Compound  Symmetry  Case  Functional  Remark  Result
amorphous InGaO_x (In/Ga = 1/2)  -  In atom (neighbours O at 2.16, 2.17, 2.22, 2.22, 2.26 and 2.28 Å; nearest metal Ga at 3.10 Å; 5.88 Å from the defect) at an O vacancy holding one H (charge 0; as H on metal; the missing O was bonded to 4 In; nearest metals In at 2.0 Å, In at 2.3 Å, In at 2.4 Å, Ga at 3.4 Å and Ga at 3.6 Å)  HSE06 on r2SCAN geometries  a learned potential made the glass; it may ionize in a larger cell; this form is never the stable one in HSE06  net s spin on the atom (in its PAW sphere) 0.008 electrons; net p spin on the atom (in its PAW sphere) 0.001 electrons; net d spin on the atom (in its PAW sphere) 0.000 electrons
gas-phase reaction MoH2Cp2 + Si(OOH)(OSiH3)3 → MoH(OOSi(OSiH3)3)Cp2 + H2  -  second reactant: a molecular model of a hydroperoxide; surface modeled: silica  ωB97M-V//ωB97X-D3(BJ)  not checked against measurements  reaction enthalpy at 298 K -42.3 kJ/mol; Gibbs energy of reaction at 100 °C and 1 bar -6.4 kJ/mol; Gibbs energy of reaction at 200 °C and 1 bar 3.5 kJ/mol; Gibbs energy of reaction at 300 °C and 1 bar 13.1 kJ/mol; Gibbs energy of reaction at 400 °C and 1 bar 22.6 kJ/mol
α-quartz GeO2  P3121  Al on Ge's site next to Al on Ge's site, charge -1, spin 1/2, about C1 symmetry, nucleus: Ge with 4 O at 1.70 to 1.75 Å, 3.66 Å from the atom with the most spin  HSE06  -  quadrupole coupling eQVzz/h of ⁷³Ge 25.9 MHz; field-gradient asymmetry η 0.22; net spin on the atom (in its Voronoi cell) -0.001 electrons
reaction of [RuO(OH)4] with C2H5NO2 in water to give [RuO3(C2H5NO2)(H2O)] and H2O  -  ligand, in any protonation state: glycinate  PBE0-D3(BJ)/SMD//B3LYP-D4 with 12 explicit outer waters  not checked against measurements, and ωB97M-V/SMD's mean absolute error on binding constants is 2.5 log units; a structure keeps a stray imaginary mode  log10 of the equilibrium constant at 25 °C 5.5
HCOOH(a) → HCO(a) + OH(a) on Ir(211) precovered with 9.1 × 10¹⁴ CO/cm²  -  slab area 1.09 × 10⁻¹⁴ cm² per cell  harmonic transition-state theory on RPBE//rev-vdW-DF2  -  log10 of the backward rate constant in s⁻¹ (300 °C, per site at unit coverages) 7.3; log10 of the reaction probability per collision from the gas (300 °C, if the layer doesn't block it) -22.3
Si(100)-(2×1), with one OH and one H on each dimer, and every OH on the same side of the row  -  O atom (in O2S; bonded to S, and to Si of the surface; one of 2 alike) of reacted SO2 (inserted into a surface Si-Si bond), coverage 0.85 per nm²  r2SCAN ΔSCF on r2SCAN+rVV10 geometries  its lab check passed, but had no case like this; the surface is metastable, as it has a lower form; other products may be lower  core-level O 1s binding energy (from the vacuum level of the adsorbate-free surface, calibrated to one measured line) 536.64 eV
amorphous InGaO_x (In/Ga = 1/5)  -  In atom (bonded to 6 O; 3.46 Å from the defect) at interstitial H (charge -1; as H on metal; nearest metals Ga at 1.5 Å, Ga at 2.2 Å, Ga at 2.6 Å, Ga at 3.2 Å and Ga at 3.3 Å)  r2SCAN  not checked against measurements; a learned potential made the glass; usually not the lowest form at this charge; without the cell's charged background, about 0.2 eV higher per unit of positive charge; with the core hole its sign may differ  initial-state In 1s binding-energy shift (relative to its element's mean in the defect-free film) -0.47 eV; initial-state In 1s binding-energy shift (relative to the same atom without the defect) -0.03 eV
dissociation of adsorbed Si2H6 into adsorbed SiH3SiH2 and H on the F-covered, Si-terminated Mo3Si(110) surface (17.7 F nm⁻²)  -  slab area 1.35 × 10⁻¹⁴ cm² per cell  rev-vdW-DF2  this method missed its lab check on clean surfaces' barriers; the surface itself rearranges; the layer rearranges into a higher form than its reference, and a lower one may exist; an adsorbed state may be short-lived  reverse activation barrier from the separately adsorbed products 0.89 eV